DFT results

Crystal & Space group & System & Theory & Remark & Result \\
\hline
Al3 Co2 Nb1 (1 1 0) & P4/mmm & 6.0 Å thick layer & r2SCAN & - & surface energy γ 2.32 J/m² \\
Mn5BeTe6 & Cm & - & HSE06 & not the ground state & aggregate shear-wave velocity V$_{S}$ 1.811 km/s; θ$_{D}$^el 192.8 K \\
Ge1 Hf1 Ni1 & F$\bar{4}$3m & - & HSE06 & - & average electron effective mass 0.47 m₀ \\
Cl2 Ni3 O10 Se4 & C2/m & Ga atom occupying a Se lattice site (Ga$_{\mathrm{Se}}$), 1 out of 8 & PBEsol & not the ground state & ΔE$_{sub}$ -1.26 eV \\
Rb3K2CuAsP & R3m & - & HISS & - & aggregate shear-wave velocity V$_{S}$ 1.660 km/s; θ$_{D}$^el 173.8 K \\
Al3 Cu2 & P$\bar{3}$m1 & - & HSE12s & - & DOS within ~0.4 eV of E$_{F}$ 0.217 states/eV per atom \\
Al9 Mo1 Nb1 Ta1 & Fmm2 & Ge atom occupying an Al lattice site (Ge$_{\mathrm{Al}}$) (next to 8 Al, 2 Nb and 2 Ta), 1 out of 27 & r2SCAN & - & length of lattice vector a 5.403 Å; b-axis lattice constant 8.446 Å; c 16.22 Å; ⟨d$_{NN}$⟩ (dopant site, 12-fold coordination) 2.818 Å; per-atom volume change ΔV/V$_{0}$ -0.013 % \\
ordered Hf$_{0.5}$Ti$_{0.5}$Se$_{1.5}$Te$_{0.5}$ & P2$_{1}$/m & neutral interstitial Cu (Cu$_{\mathrm{i}}$), vs. pure elements, 24 atoms/cell & HSE06+D3(BJ) & doubtful: it includes the strain energy of another functional's geometry & E$_{form}$ 0.15 eV \\
S4 Sn1 Te1 & Pmn2$_{1}$ & - & r²SCAN+D3(BJ) & - & length of lattice vector a 3.725 Å; b-axis lattice constant 6.478 Å; c 11.88 Å \\
Al1 Y4 Zn3 & R$\bar{3}$m & - & LDA & - & DOS within ~0.4 eV of E$_{F}$ 0.835 states/eV per atom \\
Sc2 Y1 Zn1 & P4mm & neutral interstitial H (H$_{\mathrm{i}}$), calculated in a cell of 32 atoms & vdW-DF2 & - & DOS within ~0.4 eV of E$_{F}$ 1.351 states/eV per atom \\
Mg2GeSiN4 & Pmn21 & - & r2SCAN & - & average electron effective mass 0.30 m₀ \\
Ba1 S3 Si1 & C2/m & - & LDA (VWN) & - & computed VBM–CBM gap 2.72 eV \\
NbGaF6 & R-3 & V substituting for Nb, 1 in 4 & DD-PBE0 & - & computed E$_{gap}$ (HOMO-LUMO) 4.383 eV \\
copper(I) tetracyanoborate (CuBC$_{4}$N$_{4}$) & P$\bar{4}$3m & Ir atom occupying a Cu lattice site (Ir$_{\mathrm{Cu}}$), 1 out of 4 & HSE06 & - & computed largest gap near E$_{F}$ 3.967 eV; computed E$_{gap}$ (HOMO-LUMO) 3.967 eV \\
Fe1 Nb14 W1 & P4/mmm & neutral vacant Nb site (Va$_{\mathrm{Nb}}$) (site 2 of 5), calculated in a cell of 32 atoms & r2SCAN & - & average outward movement of the atoms coordinating the defect site -0.101 Å; maximum change in position of a host atom 0.107 Å \\
C2 Ge1 Si4 & Cm & Al atom occupying a Si lattice site (Al$_{\mathrm{Si}}$) (site 5 of 8), 1 out of 24 & PET-MAD-S 1.6 (machine-learned potential) & - & ΔE$_{sub}$ 0.95 eV \\
S3 Se1 Ta1 W1 & Pm & Sb atom occupying a S lattice site (Sb$_{\mathrm{S}}$) (site 6 of 6), 1 out of 12 & HSE06+D3(BJ) & doubtful: the cells may differ in a second way, such as a distortion that only some of them made, so their differences needn't come from the stated change & DOS within ~0.4 eV of E$_{F}$ 0.276 states/eV per atom \\
Ge2 Si2 Ti5 W1 (1 0 0) & Cmmm & 3.5 Å thick layer & PBEsol & - & computed VBM–CBM gap 0.00 eV \\
Co1 Ir2 & I4/mmm & - & PBEsol & - & DOS within ~0.2 eV of E$_{F}$ 1.151 states/eV per atom; mean carrier speed at the Fermi energy 4.576 10⁵ m/s; spin polarization near the Fermi level -7.60 %; largest on-site spin moment 1.161 μ_B \\
Al8 Ni1 Zr2 & P4/mmm & - & HSE06 & - & DOS within ~0.4 eV of E$_{F}$ 0.302 states/eV per atom \\
As2 Mg2 Pd3 (1 0 0) & C2/m & 9.5 Å thick layer & r2SCAN & - & work function 4.62 eV \\
RhAuCuZn & F-43m & neutral Zn vacancy, 32-atom cell & HSE06 & - & DOS within ~0.4 eV of E$_{F}$ 0.244 states/eV per atom \\
Ir3 Se2 Te4 (1 1 0) & C2/m & 7.7 Å thick layer & LDA & doubtful: it includes the strain energy of another functional's geometry & surface energy γ 1.47 J/m² \\